First-principles data

| formula | space group | case | theory | result |
|---|---|---|---|---|
| intermetallic Fe6Co5Ni | #164 | - | EAM (force field) | bulk modulus B 178 GPa |
| Ni3AgAl4 | P4/mmm | neutral Ni-on-Ag antisite, 32-atom cell | PBEsol | N(E) within ~0.4 eV of EF 0.390 states/eV per atom |